First-principles data

Formula  Case  Theory  Remark  Result
adsorbed layer of F atoms on Si-terminated TaSi2(10-12)  1.53 nm² cell  optB88-vdW//rev-vdW-DF2  not checked against measurements; the surface itself rearranges; at best metastable in rev-vdW-DF2; lies above a mixture of thinner and denser layers in rev-vdW-DF2  average formation energy per adsorbed species at 13.8 per square nanometre, relative to F2 in the gas phase -3.93 eV
Al-terminated γ-TiAl(110) bearing an Al(CH3) adlayer  1.37 nm² cell  r2SCAN+rVV10//rev-vdW-DF2  not checked against measurements; at best metastable in rev-vdW-DF2; the slab's lower magnetic state isn't used  integral formation energy per adsorbate at 10.2 nm⁻², Al(s)/CH4(g)/H2(g) references 0.31 eV; integral formation energy per adsorbate at 11.0 nm⁻², Al(s)/CH4(g)/H2(g) references 0.47 eV
(110) facet of RhAl, Al/Rh-terminated, with adsorbed N(CH3)2  1.01 nm² cell  r2SCAN+rVV10//rev-vdW-DF2  not checked against measurements; the surface itself rearranges; a forced packing, past saturation  Ē_f per adsorbate (θ = 6.9 nm⁻², zero of energy: CH4(g), NH3(g), H2(g)) 2.78 eV
an adlayer of CH3O on Ru(10-11)  0.93 nm² cell  RPBE//rev-vdW-DF2  the surface itself rearranges  Ē_f per adsorbate (θ = 13.0 nm⁻², zero of energy: CH4(g), H2O(g), H2(g)) 2.47 eV
Al3Sc(111) with a mixed Al/Sc surface termination, covered by an acac adlayer  1.16 nm² cell, acac: acetylacetonate  RPBE//rev-vdW-DF2  not checked against measurements; the surface itself rearranges; at best metastable in rev-vdW-DF2; a forced packing, past saturation  Ē_f per adsorbate (θ = 4.3 nm⁻², zero of energy: CH4(g), H2O(g), H2(g)) 6.75 eV
(111) facet of NiSi, Ni/Si-terminated, with adsorbed SiF  1.16 nm² cell  optB88-vdW//rev-vdW-DF2  not checked against measurements; lies above a mixture of thinner and denser layers in rev-vdW-DF2  Ē_f per adsorbate (θ = 5.2 nm⁻², zero of energy: HF(g), SiH4(g), H2(g)) -1.54 eV
Cp overlayer on the (0001) face of cobalt  1.33 nm² cell  rev-vdW-DF2  not checked against measurements  average formation energy per adsorbate at a coverage of 0.8 nm⁻², relative to gas-phase CH4 and H2 4.25 eV; average formation energy per adsorbate at a coverage of 1.5 nm⁻², relative to gas-phase CH4 and H2 4.32 eV; average formation energy per adsorbate at a coverage of 2.3 nm⁻², relative to gas-phase CH4 and H2 4.37 eV; average formation energy per adsorbate at a coverage of 3.0 nm⁻², relative to gas-phase CH4 and H2 4.46 eV
Cl adlayer on the Pt(111) surface  1.29 nm² cell  rev-vdW-DF2  -  average formation energy per adsorbed species at 0.8 per square nanometre, relative to Cl2 in the gas phase -1.49 eV; average formation energy per adsorbed species at 3.1 per square nanometre, relative to Cl2 in the gas phase -1.39 eV; average formation energy per adsorbed species at 4.7 per square nanometre, relative to Cl2 in the gas phase -1.35 eV; average formation energy per adsorbed species at 6.2 per square nanometre, relative to Cl2 in the gas phase -1.32 eV; average formation energy per adsorbed species at 7.8 per square nanometre, relative to Cl2 in the gas phase -1.24 eV; average formation energy per adsorbed species at 9.3 per square nanometre, relative to Cl2 in the gas phase -1.13 eV
layer of adsorbed (CH3)3CN on silicon-terminated Mo3Si (110)  1.35 nm² cell  rev-vdW-DF2  not checked against measurements; the surface itself rearranges; a forced packing, past saturation  Ē_f per adsorbate (θ = 4.4 nm⁻², zero of energy: CH4(g), NH3(g), H2(g)) 3.00 eV; Ē_f per adsorbate (θ = 5.2 nm⁻², zero of energy: CH4(g), NH3(g), H2(g)) 3.72 eV
atomic O adlayer on Si-terminated C54-TiSi2(111)  1.36 nm² cell  RPBE//rev-vdW-DF2  not checked against measurements; the surface itself rearranges; at best metastable in rev-vdW-DF2; may be far too high, as forms that rebuild the surface were set aside  average formation energy per adsorbed species at 18.4 per square nanometre, relative to O2 in the gas phase -3.07 eV
(100) facet of HfN, Hf/N-terminated, with adsorbed CH3O  1.03 nm² cell  optB88-vdW//rev-vdW-DF2  not checked against measurements; the surface itself rearranges; lies above a mixture of thinner and denser layers in rev-vdW-DF2; the program warned about an electronic state  Ē_f per adsorbate (θ = 10.7 nm⁻², zero of energy: CH4(g), H2O(g), H2(g)) -0.62 eV
atomic N adlayer on Co/Si-terminated CoSi2(110)  1.21 nm² cell  rev-vdW-DF2  not checked against measurements; the surface itself rearranges; at best metastable in rev-vdW-DF2; may be far too high, as forms that rebuild the surface were set aside  average formation energy per adsorbed species at 10.7 per square nanometre, relative to N2 in the gas phase -0.51 eV
atomic H adlayer on Si/Ti-terminated Ti5Si3(0001)  1.44 nm² cell  optB88-vdW//rev-vdW-DF2  not checked against measurements; its magnetic state may differ from rev-vdW-DF2's; the program warned about an electronic state  average formation energy per adsorbed species at 20.8 per square nanometre, relative to H2 in the gas phase -0.28 eV
an adlayer of atomic F on Si-terminated Mo5Si3(110)  1.01 nm² cell  optB88-vdW//rev-vdW-DF2  not checked against measurements; the surface itself rearranges; at best metastable in rev-vdW-DF2; may be far too high, as forms that rebuild the surface were set aside  average formation energy per adsorbed species at 17.9 per square nanometre, relative to F2 in the gas phase -3.50 eV
SiF/Mo(111)  1.2 nm² cell  r2SCAN+rVV10//rev-vdW-DF2  -  Ē_f per adsorbate (θ = 0.8 nm⁻², zero of energy: HF(g), SiH4(g), H2(g)) -3.10 eV; Ē_f per adsorbate (θ = 2.5 nm⁻², zero of energy: HF(g), SiH4(g), H2(g)) -3.11 eV; Ē_f per adsorbate (θ = 5.8 nm⁻², zero of energy: HF(g), SiH4(g), H2(g)) -3.10 eV; Ē_f per adsorbate (θ = 8.3 nm⁻², zero of energy: HF(g), SiH4(g), H2(g)) -2.98 eV; Ē_f per adsorbate (θ = 10.0 nm⁻², zero of energy: HF(g), SiH4(g), H2(g)) -2.79 eV; Ē_f per adsorbate (θ = 11.6 nm⁻², zero of energy: HF(g), SiH4(g), H2(g)) -2.64 eV
Sc/Si-terminated ScSi(010) surface with a layer of adsorbed NH2 (lattice parameters c < a < b)  1.16 nm² cell  RPBE//rev-vdW-DF2  not checked against measurements; the surface itself rearranges  average formation energy per adsorbate at a coverage of 8.6 nm⁻², relative to gas-phase NH3 and H2 -0.53 eV; average formation energy per adsorbate at a coverage of 10.3 nm⁻², relative to gas-phase NH3 and H2 -0.37 eV
NH/Cu(111)  0.9 nm² cell  r2SCAN+rVV10//rev-vdW-DF2  the surface itself rearranges; at best metastable in rev-vdW-DF2; may be far too high, as forms that rebuild the surface were set aside  average formation energy per adsorbate at a coverage of 10.0 nm⁻², relative to gas-phase NH3 and H2 1.14 eV; average formation energy per adsorbate at a coverage of 11.1 nm⁻², relative to gas-phase NH3 and H2 1.30 eV
an adlayer of SiH on Si-terminated TiSi(210) (axes b < c < a)  0.97 nm² cell  r2SCAN+rVV10//rev-vdW-DF2  not checked against measurements  average formation energy per adsorbate at a coverage of 14.4 nm⁻², relative to gas-phase SiH4 and H2 -0.19 eV; average formation energy per adsorbate at a coverage of 15.4 nm⁻², relative to gas-phase SiH4 and H2 -0.08 eV
Cl/t-WSi2(112) adlayer system with atomic Cl on the Si termination  1.24 nm² cell  r2SCAN+rVV10//rev-vdW-DF2  not checked against measurements; the surface itself rearranges; lies above a mixture of thinner and denser layers in rev-vdW-DF2; may be far too high, as forms that rebuild the surface were set aside  average formation energy per adsorbed species at 11.3 per square nanometre, relative to Cl2 in the gas phase -1.73 eV
Si-terminated PtSi(011) bearing a CH3C adlayer (axes b < a < c)  1.58 nm² cell  rev-vdW-DF2  not checked against measurements  average formation energy per adsorbate at a coverage of 0.6 nm⁻², relative to gas-phase CH4 and H2 2.44 eV
an adlayer of CHC on Si-terminated ZrSi2(021) (axes c < a < b)  0.92 nm² cell  RPBE//rev-vdW-DF2  not checked against measurements  average formation energy per adsorbate at a coverage of 1.1 nm⁻², relative to gas-phase CH4 and H2 3.42 eV; average formation energy per adsorbate at a coverage of 2.2 nm⁻², relative to gas-phase CH4 and H2 3.45 eV; average formation energy per adsorbate at a coverage of 3.3 nm⁻², relative to gas-phase CH4 and H2 3.49 eV; average formation energy per adsorbate at a coverage of 5.5 nm⁻², relative to gas-phase CH4 and H2 3.63 eV; average formation energy per adsorbate at a coverage of 6.6 nm⁻², relative to gas-phase CH4 and H2 3.66 eV
B adlayer on the W(110) surface  1.14 nm² cell  optB88-vdW//rev-vdW-DF2  -  average formation energy per adsorbate at a coverage of 0.9 nm⁻², relative to gas-phase BH3 and H2 -1.05 eV; average formation energy per adsorbate at a coverage of 5.3 nm⁻², relative to gas-phase BH3 and H2 -1.39 eV; average formation energy per adsorbate at a coverage of 7.9 nm⁻², relative to gas-phase BH3 and H2 -1.39 eV; average formation energy per adsorbate at a coverage of 14.9 nm⁻², relative to gas-phase BH3 and H2 -1.31 eV; average formation energy per adsorbate at a coverage of 16.7 nm⁻², relative to gas-phase BH3 and H2 -1.28 eV; average formation energy per adsorbate at a coverage of 23.7 nm⁻², relative to gas-phase BH3 and H2 -1.26 eV
SiCl/Ni(111)  0.85 nm² cell  optB88-vdW//rev-vdW-DF2  not checked against measurements  Ē_f per adsorbate (θ = 1.2 nm⁻², zero of energy: SiH4(g), HCl(g), H2(g)) -2.19 eV; Ē_f per adsorbate (θ = 3.5 nm⁻², zero of energy: SiH4(g), HCl(g), H2(g)) -2.20 eV; Ē_f per adsorbate (θ = 4.7 nm⁻², zero of energy: SiH4(g), HCl(g), H2(g)) -2.22 eV; Ē_f per adsorbate (θ = 5.9 nm⁻², zero of energy: SiH4(g), HCl(g), H2(g)) -2.22 eV; Ē_f per adsorbate (θ = 7.1 nm⁻², zero of energy: SiH4(g), HCl(g), H2(g)) -2.20 eV; Ē_f per adsorbate (θ = 8.3 nm⁻², zero of energy: SiH4(g), HCl(g), H2(g)) -2.17 eV
ε-TaN(10-11) slab with a layer of C adatoms on its N-terminated surface  1.12 nm² cell  r2SCAN+rVV10//rev-vdW-DF2  not checked against measurements; the surface itself rearranges; lies above a mixture of thinner and denser layers in rev-vdW-DF2  average formation energy per adsorbate at a coverage of 7.1 nm⁻², relative to gas-phase CH4 and H2 2.93 eV
an adlayer of Cp on Ir(111)  1.61 nm² cell  rev-vdW-DF2  not checked against measurements  average formation energy per adsorbate at a coverage of 4.3 nm⁻², relative to gas-phase CH4 and H2 5.05 eV
an adlayer of NH on Al/Co-terminated CoAl(110)  0.91 nm² cell  rev-vdW-DF2  not checked against measurements; the surface itself rearranges; may be far too high, as forms that rebuild the surface were set aside  average formation energy per adsorbate at a coverage of 15.4 nm⁻², relative to gas-phase NH3 and H2 0.38 eV
an adlayer of CHC on Si-terminated IrSi(011) (axes b < a < c)  1.57 nm² cell  r2SCAN+rVV10//rev-vdW-DF2  not checked against measurements; lies above a mixture of thinner and denser layers in rev-vdW-DF2  average formation energy per adsorbate at a coverage of 8.9 nm⁻², relative to gas-phase CH4 and H2 4.07 eV
an adlayer of atomic I on Co/Si-terminated CoSi(100)  1.17 nm² cell  r2SCAN+rVV10//rev-vdW-DF2  not checked against measurements; at best metastable in rev-vdW-DF2; the slab's lower magnetic state isn't used  average formation energy per adsorbed species at 7.7 per square nanometre, relative to I2 in the gas phase -1.25 eV
layer of adsorbed CH3O on Si-terminated HfSi(210) (lattice parameters b < c < a)  1.07 nm² cell  optB88-vdW//rev-vdW-DF2  not checked against measurements; the surface itself rearranges; at best metastable in rev-vdW-DF2  Ē_f per adsorbate (θ = 10.3 nm⁻², zero of energy: CH4(g), H2O(g), H2(g)) 0.05 eV
adsorbed layer of Br atoms on Si-terminated NbSi2(10-12)  1.53 nm² cell  rev-vdW-DF2  not checked against measurements; the surface itself rearranges; at best metastable in rev-vdW-DF2; may be far too high, as forms that rebuild the surface were set aside  average formation energy per adsorbed species at 11.1 per square nanometre, relative to Br2 in the gas phase -1.25 eV; average formation energy per adsorbed species at 11.7 per square nanometre, relative to Br2 in the gas phase -1.10 eV
layer of adsorbed SiH on silicon-terminated NiSi2 (111)  1.15 nm² cell  RPBE//rev-vdW-DF2  not checked against measurements; lies above a mixture of thinner and denser layers in rev-vdW-DF2  average formation energy per adsorbate at a coverage of 3.5 nm⁻², relative to gas-phase SiH4 and H2 -0.16 eV
adsorbed SiH3 on the Ni-terminated (100) surface of δ-Ni2Si (axis setting b < a < c)  1.05 nm² cell  rev-vdW-DF2  not checked against measurements  average formation energy per adsorbate at a coverage of 7.6 nm⁻², relative to gas-phase SiH4 and H2 -0.79 eV